Computed values

According to PBEsol, S3 Se1 Sn1 Zn2 in No. 8 has a formation energy per atom of -0.57 eV/atom. According to PBEsol, Ga3B2NP4 in R3m has a formation energy per atom of -0.19 eV/atom. According to LDA, Cd1 I6 Sn2 in No. 12 (remark: doubtful: it includes the strain energy of another functional's geometry) has a formation energy per atom of -0.85 eV/atom. According to HSE06, As5 Cu3 La3 Mg3 P1 in No. 157 has a formation energy per atom of -1.05 eV/atom. At the HSE06 level, O1 S2 W1 in No. 67 (remark: doubtful: it relaxed to a cell whose proportions differ from the given one's by over 8%) shows a formation energy per atom of -0.72 eV/atom. At the PBEsol level, Mg6 S1 Se1 Te4 in No. 8 (remark: doubtful: it relaxed to a cell whose proportions differ from the given one's by over 8%) shows a formation energy per atom of -0.97 eV/atom. According to vdW-DF-cx, an ultrathin sheet of Bi2 In1 Te4 in No. 166 (1-layer-thick film) (remark: doubtful: it includes the strain energy of another functional's geometry) has a formation energy per atom of -0.18 eV/atom. According to PBEsol, Co1 Ta1 in No. 63 has a formation energy per atom of -0.21 eV/atom. According to HSE06, Cr9 Mo2 W2 in No. 160 has a formation energy per atom of 0.91 eV/atom. At the r2SCAN level, Ge1 Ni1 Pd1 Si1 in No. 31 shows a formation energy per atom of -0.37 eV/atom. At the PBEsol level, Nb1 Ru1 Zr3 in No. 160 shows a formation energy per atom of -0.22 eV/atom. At the RPA@r2SCAN level, W3PN2 in P-62c shows a formation energy per atom of 0.09 eV/atom. At the HSE06 level, Rb3KIn4Sb4H4 in R3m shows a formation energy per atom of -0.34 eV/atom. According to PBEsol, Co2 Mn1 Ti8 W1 in No. 12 has a formation energy per atom of -0.16 eV/atom. At the LDA level, Cs2HfCl4Br2 in C2/m (remark: doubtful: it includes the strain energy of another functional's geometry) shows a formation energy per atom of -2.11 eV/atom. According to MS1, Hg4 Mg1 S2 Se2 Te1 in No. 5 (remark: doubtful: it includes the strain energy of another functional's geometry) has a formation energy per atom of -0.44 eV/atom. At the r2SCAN+SOC level, Ir5 Nb4 in No. 139 (remark: doubtful: it includes the strain energy of another functional's geometry) shows a formation energy per atom of -0.55 eV/atom. According to PET-OMat-S+D3(BJ) (machine-learned potential), Mg1 Te1 in No. 136 has a formation energy per atom of -0.77 eV/atom. Measurements on Mg1 Te1 (phase not stated) find a formation enthalpy of -209.3 kJ/mol (298.15 K). According to PBEsol, Al2 As1 In3 N3 P1 in No. 6 has a formation energy per atom of -0.22 eV/atom. At the r2SCAN+SOC level, Bi2 Ca6 Pd1 in No. 189 (remark: doubtful: it includes the strain energy of another functional's geometry) shows a formation energy per atom of -0.73 eV/atom. At the SCAN level, Al1 C2 Ta1 Ti2 in No. 164 (remark: doubtful: it includes the strain energy of another functional's geometry) shows a formation energy per atom of -0.84 eV/atom. According to MACE-MPA-0 (machine-learned potential), Ba2BiAs5 in Cm has a formation energy per atom of -0.60 eV/atom. According to PBEsol, La4Co2Si3Ge in Cm has a formation energy per atom of -0.64 eV/atom. According to mBEEF, Br1 H1 K2 S1 in No. 11 (remark: doubtful: it includes the strain energy of another functional's geometry) has a formation energy per atom of -1.37 eV/atom.